## bare GaN(10-10), reaction NH3(g) → NH2* + H* (dissociative adsorption; NH2 goes to the Al atom and H to the N atom) at two bonded surface atoms (bare Al and bare N), 1.32 nm² cell
rev-vdW-DF2//r2SCAN+rVV10 results
remark: r2SCAN+rVV10 missed its lab check on barriers; a state may be no true minimum
reverse barrier: 1.05 eV

## near-interfacial oxygen vacancy in the Al2SiO5/GaN(0001) system, 0.8 Å into the amorphous Al2SiO5 from interface 1, the Ga face, (0001), of GaN against Al2SiO5, total charge +1, reaction: H in the O vacancy → the vacancy + H on a nearby anion
HSE06 results
remark: one path at one site in one model; the products have a lower arrangement; not checked against measurements
reverse barrier: 1.20 eV
reaction energy (final less initial state): 1.40 eV

## clean (111) surface of iridium, etch step O2(g) → O (on 1 Ir) + O (on 3 Ir) (O2 breaking its O-O bond), 1.02 nm² cell
RPBE//r2SCAN+rVV10 results
remark: not checked against measurements; its electronic state is in doubt
reverse barrier: 1.24 eV

## adsorbate-free β-Si3N4(0001), reaction Hf(NMe2)4 → Hf(NMe2)3* + NMe2* (dissociative adsorption), 1.50 nm² cell
RPBE//r2SCAN+rVV10 results
remark: r2SCAN+rVV10 missed its lab check on barriers; a higher saddle may lie on the way; other bonds change too; the saddle may be that of another motion
reverse barrier: 0.28 eV

## Si(111) covered by 1 ML H (one per top Si atom), etch step (*Si)GeCl3 + H(g) → *Si• + GeHCl3(g) (H• breaking the last Ge-Si back bond, from the Ge side), 1.15 nm² cell
HSE06-D3(BJ)//r2SCAN+rVV10 with a ωB97M-V cluster correction results
remark: r2SCAN+rVV10 missed its lab check on barriers; its electronic state is in doubt; semilocal DFT tends to lower or remove radicals' barriers; the saddle covers only a later part of the step; the saddle covers only part of the step
reverse barrier (from the adsorbed products): 0.88 eV

## C dangling bond (three Si back bonds) near the interface of SiO2 with the polar faces of 4H-SiC, 0.8 Å into the 4H-SiC from interface 2, the C face, (000-1), of 4H-SiC against SiO2, total charge 0, reaction: C• + H2 → C-H + H
RPBE results
remark: one path at one site in one model; the products have a lower arrangement; the same calculation in HSE06 missed its lab check
reverse barrier: 0.01 eV
reaction energy (final less initial state): 0.11 eV

## missing O atom near the interface of amorphous HfO2 with amorphous InGa3Zn2O8, 1.0 Å into the amorphous HfO2 from interface 1, total charge 0, reaction: the O vacancy + H2 → 2 H on its cations
HSE06 results
remark: one path at one site in one model; the H2 is bound to the site; an end point may not be fully relaxed; more than one step, with one saddle converged; the path dips below its end; not checked against measurements
reverse barrier: 1.59 eV

## Si dangling bond (backed by two Si and one O) near the interface of SiO2 on Si(001) (model 3), 0.7 Å into the Si from interface 2, total charge 0, reaction: Si• + H2O → Si-OH + H
HISS results
remark: one path at one site in one model; the released atom ends up bonded, not free; an end point may not be fully relaxed; more than one step, with one saddle converged; the path dips below its end; not checked against measurements
reverse barrier: 0.91 eV

## clean (001)-oriented slab of monoclinic HfO2, etch step *HfF2 + HF(g) → *HfF2-F + H (on 1 O) (HF splitting its H-F bond; once the site has reacted with 2 HF), 1.06 nm² cell
RPBE//r2SCAN+rVV10 results
remark: not checked against measurements; a barrierless path may exist; a higher saddle may lie on the way; a lower path may exist; the product is barely a minimum; the saddle covers only a later part of the step; the saddle covers only part of the step; the saddle may be that of another motion; the surface is metastable, as it has a lower form
reverse barrier: 0.02 eV

## Si dangling bond back-bonded to three N atoms near the interface of Si3N4 on the polar faces of Al0.25Ga0.75N, 1.0 Å into the amorphous Si3N4 from interface 2, the N face, (000-1), of Al0.25Ga0.75N against Si3N4, total charge +1, reaction: Si-H + H on an anion → bare Si + H2
r²SCAN results
remark: one path at one site in one model; the end is hardly a minimum; not checked against measurements
reverse barrier: 0.02 eV
reaction energy (final less initial state): 1.82 eV

## F-covered Pt(111) (3.7 F atoms per nm² on the terrace), etch step *PtF + *F → PtF2(g) (the Pt is an adatom, and takes F from the terrace), 1.07 nm² cell
rev-vdW-DF2//r2SCAN+rVV10 results
remark: not checked against measurements; a higher saddle may lie on the way; its electronic state is in doubt; the product is barely a minimum
reverse barrier (from the adsorbed products): 0.04 eV

## fluorinated rutile GeO2(110), with 5.6 terminal F and 5.6 bridging F per nm², etch step *GeF2 + HCl(g) → *GeF2-Cl + H (on 1 O) (HCl splitting its H-Cl bond), at a site with one Ge that starts bonded to O at 1.84, O at 1.84, O at 1.86, O at 1.86, F at 1.92 and F at 1.92 Å, 1.07 nm² cell
rev-vdW-DF2//r2SCAN+rVV10 results
remark: not checked against measurements; other bonds change too; sensitive to the slab's thickness; the product isn't quite the equation's
reverse barrier: 0.11 eV

## Si0.5Ge0.5(100)-(2×1) with one F per dimer atom, etch step (*Si)GeF3 + *Si-F → *Si + *Si + GeF4(g) (GeF4 leaving, with a neighbour's F; once the site has reacted with 2 F2), at a site where one Ge atom starts bonded to F at 1.70, F at 1.74, F at 1.75, Si at 2.38 Å, 1.22 nm² cell
HSE06-D3(BJ)//r2SCAN+rVV10 results
remark: r2SCAN+rVV10 missed its lab check on barriers; a higher saddle may lie on the way; a lower path may exist; one random arrangement of the alloy; other bonds change too; the saddle covers only a later part of the step; the saddle covers only part of the step
reverse barrier (from an intermediate): 0.87 eV

## a Si dangling bond (backed by two Ge and one Si) near the interface of HfO2/SiO2 on Si0.75Ge0.25(001) strained to Si, 0.6 Å into the Si0.75Ge0.25 from interface 4, the lower (001) face of Si0.75Ge0.25 against SiO2, total charge 0, reaction: Si-H + HF → Si-F + H2
RPBE results
remark: one path at one site in one model; the products have a lower arrangement; not checked against measurements
reverse barrier: 1.64 eV
reaction energy (final less initial state): -0.17 eV

## near-interface regular oxygen atom, a-HfO2 on a-In3GaZn2O8, 3.9 Å into the amorphous In3GaZn2O8 from interface 2, total charge +1, reaction: O-H → H on another O, sought towards the channel's middle
HISS results
remark: one path at one site in one model; the products have a lower arrangement; not checked against measurements
reverse barrier: 1.17 eV
reaction energy (final less initial state): -0.89 eV

## regular Si–O bond near the interface between amorphous InGaZnO4 and amorphous SiO2 on top of it, 0.1 Å into the amorphous InGaZnO4 from interface 2, total charge 0, reaction: Si-O + H2O → Si-OH + H-O
RPBE results
remark: one path at one site in one model; the products have a lower arrangement; not checked against measurements
reverse barrier: 0.75 eV
reaction energy (final less initial state): 0.55 eV

## fluorinated wz-ZnO(10-10), 11.9 F nm⁻², ligand transfer F* + HBr → Br* + HF, which hands Br to a top Zn atom (originally bonded to 4 F and 1 O), 1.34 nm² cell
rev-vdW-DF2//r2SCAN+rVV10 results
remark: r2SCAN+rVV10 missed its lab check on barriers; a higher saddle may lie on the way; the saddle covers only a later part of the step; the saddle covers only part of the step; the surface is metastable, as it has a lower form
reverse barrier (from the adsorbed products): 0.70 eV

## otherwise H-covered Ge(110), reaction SiH3* + H* → SiH2* + H2(g) (elimination from an adsorbed fragment; the group's H leaves with the other site's H) at two bonded surface atoms (Ge-SiH3 and Ge-H), 1.36 nm² cell
r2SCAN+rVV10 results
remark: not checked against measurements; other bonds change too
reverse barrier (from the adsorbed products): 0.63 eV

## hydrogen-terminated 4H-SiC (0001) with bilayer-height steps, reaction H* + H* → H2(g) (recombinative desorption) at two neighbouring atoms of a step's edge (C-H and C-H), 2.62 nm² cell
rev-vdW-DF2//r2SCAN+rVV10 results
remark: r2SCAN+rVV10 missed its lab check on barriers; a higher saddle may lie on the way; a spin crossing wasn't calculated; its electronic state is in doubt; the saddle covers only part of the step
reverse barrier (from the adsorbed products): 0.41 eV

## a regular Zn-O bond near the interface of amorphous HfO2 on amorphous InGaZn4O7, 0.2 Å into the amorphous HfO2 from interface 1, total charge 0, reaction: among the atoms of Zn-O + H2O, a step that breaks O-Hf and O-H and forms Ga-O, Zn-O, Zn-O, O-Hf and O-H
r²SCAN results
remark: one path at one site in one model; a more direct path may be much lower; the products have a lower arrangement; not checked against measurements
reverse barrier: 0.22 eV

## Si dangling bond with two Si and one O back bonds near the Si(001)/HfO2 interface, 0.4 Å into the Si from interface 1, the upper (001) face of Si against HfO2, total charge 0, reaction: Si• + H2O → Si-OH + H
HSE06 results
remark: one path at one site in one model; the released atom ends up bonded, not free; an end point may not be fully relaxed; more than one step, with one saddle converged; not checked against measurements
reverse barrier: 0.89 eV

## missing O atom near the interface of amorphous Al2O3 with amorphous InGaZnO4, 1.5 Å into the amorphous InGaZnO4 from interface 1, total charge +2, reaction: H in the O vacancy + H on a nearby anion → the vacancy + H2
r²SCAN results
remark: one path at one site in one model; the products have a lower arrangement; not checked against measurements
reverse barrier: 0.14 eV
reaction energy (final less initial state): 1.19 eV

## unmodified α-MoO3(010) surface, ligand transfer O* + BBr3 → O-BBr2* + Br*, which hands Br to a top Mo atom (originally bonded to 6 O), 1.29 nm² cell
RPBE//r2SCAN+rVV10 results
remark: not checked against measurements; a higher saddle may lie on the way; the saddle covers only part of the step; the slab may be too thin
reverse barrier: 0.20 eV

## noncrystalline SiO2 surface with 4.1 OH per 100 Å², etch step (*O)SiF3 + HCOOH(g) → *OH + SiF3(OCHO)(g) (HCOOH breaking the last Si-O back bond; once the site has reacted with 2 HF), at the Si that starts bonded to F at 1.56, F at 1.57, F at 1.57 and O at 1.60 Å, whose 1.60 Å bond breaks, 1.45 nm² cell
rev-vdW-DF2//r2SCAN+rVV10 results
remark: r2SCAN+rVV10 missed its lab check on barriers; a higher saddle may lie on the way; one patch of a glass that a learned potential made; one site of one small amorphous model; the saddle covers only a later part of the step; the saddle covers only part of the step; the surface is metastable, as it has a lower form
reverse barrier (from the adsorbed products): 0.11 eV

## regular Si–O bond near the interface between amorphous SiO2 and amorphous HfO2 on top of it, 1.3 Å into the amorphous SiO2 from interface 1, total charge 0, reaction: Si-O + H2 → Si-H + H-O
HSE06 results
remark: one path at one site in one model; the products have a lower arrangement; not checked against measurements
reverse barrier: 1.03 eV
reaction energy (final less initial state): 2.95 eV

## an N dangling bond (backed by two Si) near the interface of Si3N4 on Si(001), 4.3 Å into the amorphous Si3N4 from interface 2, total charge 0, reaction: N• + H2 → N-H + H
RPBE results
remark: one path at one site in one model; not checked against measurements
reverse barrier: 0.33 eV

## N dangling bond (backed by two Si) near the interface of nitrided SiO2 on Si0.75Ge0.25(110) strained to Si, 0.3 Å into the amorphous SiO2 from interface 2, total charge 0, reaction: N• + H2 → N-H + H
r2SCAN+rVV10 results
remark: one path at one site in one model; the released atom ends up bonded, not free; not checked against measurements
reverse barrier: 1.48 eV

## Ga dangling bond (two As and one O neighbours) near the interface of Al2O3 on Ga-terminated GaAs(001), 0.5 Å into the GaAs from interface 2, the lower cation-terminated (001) face of GaAs against Al2O3, total charge 0, reaction: Ga• + H2O → Ga-OH + H
HISS results
remark: one path at one site in one model; the released atom ends up bonded, not free; the products have a lower arrangement; not checked against measurements
reverse barrier: 0.76 eV

## Si dangling bond with two Si and one O back bonds near the Si(001)/Al2O3 interface, 0.6 Å into the Si from interface 1, the upper (001) face of Si against Al2O3, total charge 0, reaction: Si• + NH3 → Si-NH2 + H
HISS results
remark: one path at one site in one model; the bonds that change differ from those named; the released atom ends up bonded, not free; not checked against measurements
reverse barrier: 0.39 eV

## As dangling bond with one As, one Ga and one In back-bond near the Al2O3/As-terminated In0.5Ga0.5As(001) interface, 1.3 Å into the In0.5Ga0.5As from interface 1, the upper As-terminated (001) face of In0.5Ga0.5As against Al2O3, total charge +1, reaction: As-H + H in a bond of the channel → bare As + H2
HSE06 results
remark: one path at one site in one model; the bonds that change differ from those named; not checked against measurements
reverse barrier: 0.73 eV

## fluorinated α-Al2O3(0001), with 15.3 F per nm², ligand transfer F* + CCl4 → Cl* + CFCl3, which hands Cl to a top Al atom (originally bonded to 3 O and 3 F), 1.37 nm² cell
RPBE//r2SCAN+rVV10 results
remark: r2SCAN+rVV10 missed its lab check on barriers; a lower path may exist; a surface atom is also pulled from its site; its electronic state is in doubt
reverse barrier (from an intermediate): 0.42 eV

## bare Ru(0001), reaction Ru(dmbd)(CO)3 → C9H9O3Ru* + H* (dissociative adsorption; dmbd = 2,3-dimethylbutadiene), 1.01 nm² cell
rev-vdW-DF2//r2SCAN+rVV10 results
remark: r2SCAN+rVV10 missed its lab check on barriers; a further reaction gives a lower product; a lower path may exist; other bonds change too
reverse barrier: 1.63 eV